Simulation summary

compound; symmetry; system; functional; remark; result
Sc5RuPd4; #123; -; HSE06 hybrid DFT; -; calculated band gap 0.00 eV
Na2CdSTe; #156; -; DFT (PBEsol); -; volume 25.7 Å³/atom
CaSc4Zn5; #123; (1 0 1) slab, 6.6 Å thick; r2SCAN meta-GGA; -; "mean distance to the nearest neighbour 2.802 Å; distance between the film's outermost nuclei 5.812 Å; shortest distance between two atoms 2.673 Å"
Y4N2STe2; #12; (0 1 0) slab, 7.9 Å thick; r2SCAN meta-GGA; -; surface energy 1.01 J/m2
Rb2MgFeH6; #164; (11-20) slab, 11.9 Å thick; v2-sregTM; -; calculated band gap 0.87 eV
Ba2SrLu4O9; #155; -; SevenNet-l3i5 (machine-learned potential); -; "elastic constant C44 41.77 GPa; highest zone-centre vibration of the computed cell 653.0 cm⁻¹; energy of mixing from Ba3Lu4O9 and Sr3Lu4O9 in the R32 structure 13.95 meV/atom; Poisson's ratio (Hill average) 0.286; longitudinal speed of sound in a polycrystal 4.844 km/s; transverse speed of sound in a polycrystal 2.653 km/s"
Nb3Ni5Sb5; C2; neutral Ni-on-Nb antisite (site 2 of 2), 26-atom cell; r2SCAN meta-GGA; -; "mean outward shift of the defect site's first shell of neighbours -0.020 Å; largest shift of a host atom 0.059 Å"
Tl3ClBr2; Immm; -; HSE06 hybrid DFT; -; energy of formation -1.01 eV/atom
Ru5Pt2; Immm; (010) surface, 9.5 Å film; r²SCAN+SOC; doubtful: it includes the strain energy of another functional's geometry; surface energy 2.91 J/m2
Ti5Nb3C2N6; Pm; Sn substituting for Nb (next to 1 C and 5 N), 1 in 6; DFT (PBEsol); -; substitution energy 5.47 eV
Y3MnAl3Ge2; #189; neutral Y monovacancy (V_{Y}), 27-atom simulation cell; HSE06 hybrid DFT; not the ground state; "density of states within about 0.4 eV of the Fermi level 0.345 states/eV per atom; spin polarisation near the Fermi level -1.39 %; largest spin moment on one atom 3.987 μB"
PdNi7; #225; neutral Ni monovacancy (V_{Ni}) (next to 12 Ni), 32-atom simulation cell, Ni-rich chemical potentials; PET-OMat-S (machine-learned potential); -; defect formation energy 1.63 eV